DFT results

According to r2SCAN+rVV10, the reaction O-Al(OH)(OiPr)* + H2O → O-Al(OH)2* + iPrOH (co-reactant's ligand exchange; following O-H* + AlMe2(OiPr) → O-AlMe(OiPr)* + CH4 and then O-AlMe(OiPr)* + H2O → O-Al(OH)(OiPr)* + CH4; the grafted Al is bonded to one O and one OH of the surface) on α-cristobalite SiO2(101) with 4.9 single silanols per nm² (1.63 nm² cell) (remark: charges from the smooth valence density) has a Bader charge of the reacting Al atom at the transition state of 2.48 e.

At the r2SCAN on HSE06 geometries level, P on C's site next to Sc on Si's site in 4H-SiC [P63mc] (4H polytype, charge +1, spin 1/2, on the quasi-cubic site of C and the quasi-cubic site of Si, about Cs symmetry, nucleus: Si with 4 C at 1.84 to 1.94 Å, 1.91 Å from the atom with the most spin) shows a net spin on the atom (in its Voronoi cell) of 0.002 electrons.